K<sub>2</sub>Se<sub>3</sub> (Pnma, No. 62); DD-r2SCANH with spin-orbit coupling; lowest direct band-to-band transition energy minus band gap in DD-r2SCANH 0.03 eV
Rb<sub>2</sub>AuAlC<sub>6</sub> (Pmm2, No. 25); DD-r2SCANH with spin-orbit coupling; lowest direct band-to-band transition energy minus band gap in DD-r2SCANH 0.00 eV
SrBi<sub>2</sub>S<sub>4</sub> (Pnma, No. 62); DD-r2SCANH with spin-orbit coupling; lowest direct band-to-band transition energy minus band gap in DD-r2SCANH 0.00 eV
KSiBO4 (C2); DD-r2SCANH; lowest direct band-to-band transition energy minus band gap in DD-r2SCANH 0.32 eV
baryte (BaSO<sub>4</sub>); DD-r2SCANH with spin-orbit coupling; lowest direct band-to-band transition energy minus band gap in DD-r2SCANH 0.07 eV
Na<sub>3</sub>P<sub>7</sub> (R3c, No. 161); DD-r2SCANH; lowest direct band-to-band transition energy minus band gap in DD-r2SCANH 0.20 eV
SrBeSiO<sub>4</sub> (P6<sub>3</sub>, No. 173); DD-r2SCANH with spin-orbit coupling; lowest direct band-to-band transition energy minus band gap in DD-r2SCANH 0.00 eV
Na<sub>2</sub>Zn(PO<sub>4</sub>)(OH) (P2<sub>1</sub>/c, No. 14); DD-r2SCANH with spin-orbit coupling; lowest direct band-to-band transition energy minus band gap in DD-r2SCANH 0.02 eV
tetragonal BiOBr; DD-r2SCANH with spin-orbit coupling; lowest direct band-to-band transition energy minus band gap in DD-r2SCANH 0.19 eV
Ta<sub>3</sub>SI<sub>7</sub> (P3m1, No. 156); DD-r2SCANH with spin-orbit coupling; lowest direct band-to-band transition energy minus band gap in DD-r2SCANH 0.01 eV
tetragonal TlTcO<sub>4</sub>; DD-r2SCANH with spin-orbit coupling; lowest direct band-to-band transition energy minus band gap in DD-r2SCANH 0.08 eV
Rb<sub>2</sub>HfOF<sub>4</sub> (C2/m, No. 12); DD-r2SCANH with spin-orbit coupling; lowest direct band-to-band transition energy minus band gap in DD-r2SCANH 0.02 eV